{"formula": "rock salt TaC(001) surface", "case": "17.9 Å film", "xc": "GGA-PBE", "surface energy γ [J/m2]": 1.5, "experimental value": "TaC (phase not stated): mean surface energy = 1.29 J/m² (1373 K)"}
{"formula": "trigonal ordered Cd0.5Zn0.5S(11-20) surface", "sg": "P3m1, no. 156", "case": "7.9 Å film", "xc": "WC", "surface energy γ [J/m2]": 0.4}
{"formula": "hexagonal LiAuSn(10-10) surface", "sg": "P6_3/mmc, no. 194", "case": "16.4 Å film", "xc": "GGA-PBE", "surface energy γ [J/m2]": 0.9}
{"formula": "orthorhombic ordered Ba0.5Ca0.5Si2(110) surface", "sg": "C222_1, no. 20", "case": "6.5 Å film", "xc": "GGA-PBE", "remark": "doubtful: it includes the strain energy of another functional's geometry", "surface energy γ [J/m2]": 0.7}
{"formula": "marcasite-type RuAs2", "sg": "Pnnm", "case": "(100) surface, 8.1 Å film", "xc": "DFT-LDA", "remark": "doubtful: it includes the strain energy of another functional's geometry", "surface energy γ [J/m2]": 2.4}
{"formula": "orthorhombic W3Ge2Si4(100) surface", "sg": "Fmm2, no. 42", "case": "4.6 Å film", "xc": "GGA-PBEsol", "surface energy γ [J/m2]": 2.2}
{"formula": "hexagonal Cu3Sn(0001) surface", "sg": "P6_3/mmc, no. 194", "case": "8.6 Å film", "xc": "GGA-PBEsol", "remark": "doubtful: it includes the strain energy of another functional's geometry", "surface energy γ [J/m2]": 1.2}
{"formula": "TiMo2", "sg": "P21/m", "case": "(010) surface, 4.4 Å film", "xc": "EAM (force field)", "surface energy γ [J/m2]": 1.9}
{"formula": "rhombohedral MgAg(10-10) surface", "sg": "R-3m, no. 166", "case": "6.1 Å film", "xc": "PET-OMAD-S (machine-learned potential)", "surface energy γ [J/m2]": 0.9}
{"formula": "hexagonal AcN(10-10) surface", "sg": "P6_3mc, no. 186", "case": "11.0 Å film", "xc": "r2SCAN meta-GGA", "surface energy γ [J/m2]": 0.8}
{"formula": "tetragonal PbF2(001) surface", "sg": "P4_12_12, no. 92", "case": "8.0 Å film", "xc": "GGA-PBEsol", "surface energy γ [J/m2]": 0.3}
{"formula": "CdHgZn3S5", "sg": "R3m", "case": "(11-20) surface, 7.8 Å film", "xc": "GGA-PBE", "remark": "doubtful: it includes the strain energy of another functional's geometry", "surface energy γ [J/m2]": 0.3}